1. TiSi (Pnma), Ti-rich by 0.2 at.%: r²SCAN + dilute-defect thermodynamics (remark: this method missed its lab check on diffusion in compounds; uses lower magnetic states in which it wasn't relaxed) effective activation energy for diffusion along b via the Ti antisite-vacancy pair at 300 °C (formation + migration) 1.51 eV